Calculations on CuMn₂V₃(PO₄)₆ (space group P1) with HSE06 hybrid DFT yield a calculated minimum direct band gap of 2.38 eV.